Within optB88-vdW, monoclinic ordered Cd0.5Zn0.5Cl2 (space group C2/m) (under biaxial strain of +2.4% in the (100) plane) is found to have a calculated minimum vertical band gap of 3.555 eV.
Within HSE06@PBE, monoclinic Mg2Cd2CaZnO6 (space group Cm) is found to have a calculated minimum vertical band gap of 2.780 eV.
orthorhombic ordered In0.5Ga0.25Al0.25As (space group Pmm2) was studied in HSE06, where its calculated minimum vertical band gap equals 1.125 eV.
Within HSE06+D3(BJ), tetragonal CuInSn2P4 (space group I-4) is found to have a calculated minimum vertical band gap of 1.058 eV.
orthorhombic Hf3GeO8 (space group Pmm2) was studied in HSE06@PBE, where its calculated minimum vertical band gap equals 3.639 eV.
Experiment gives C (Fd-3m) a smallest direct gap of 7.02 eV (diamond, single crystal, 295 K, reflectance). cubic diamond (C) was studied in PBE+SOC, where its calculated minimum vertical band gap equals 5.609 eV.
tetragonal ordered Sc0.5In0.5N (space group P4/mmm) (shear strain of +1.12% between the [100] and [001] directions) was studied in GW (G0W0 from PBE), where its calculated minimum vertical band gap equals 1.458 eV.
When unstrained Ga2O3 (β, C2/m) is measured, the smallest direct gap is 4.9 eV (ARPES). Within LDA, β-Ga2O3 (ε = +2% along [010], all other strain components zero) is found to have a calculated minimum vertical band gap of 1.703 eV.